Calculations on Rh2CdPb2Ge (Fmm2) with LDA yield an E_f of -0.1 eV atom⁻¹.

Calculations on Al2AsP (Pmc2_1, orthorhombic) with r²SCAN (remark: doubtful: it includes the strain energy of another functional's geometry) yield an E_f of -0.7 eV atom⁻¹.

Calculations on Bi3SbTe6 (Cm, monoclinic) with PBE+D4 (remark: doubtful: it includes the strain energy of another functional's geometry) yield an E_f of -0.2 eV atom⁻¹.

Calculations on MoCrTi4N6 (C2/m, monoclinic) with PBEsol yield an E_f of -1.4 eV atom⁻¹.

Calculations on Li5Al4 (P-3m1) with SevenNet-0 (machine-learned potential) yield an E_f of -0.2 eV atom⁻¹.

With PBE, we obtain for Nb2TaGe6 (C222, orthorhombic) (remark: doubtful: it includes the strain energy of another functional's geometry) an E_f of -0.3 eV atom⁻¹.

Calculations on BiAgOTe (P4/nmm, tetragonal) with PBE (remark: doubtful: it includes the strain energy of another functional's geometry) yield an E_f of -0.5 eV atom⁻¹.

Calculations on P4SeS5 (Cm) with r2SCAN+D4 yield an E_f of -0.1 eV atom⁻¹.